optB88-vdW predicts that cubic ordered Cs₀.₇₅Li₀.₂₅F [#221] (remark: doubtful: the cell and its end members may not have kept one structure) has an energy of mixing from LiF and CsF in the Fm-3m structure of 293.1 meV/atom.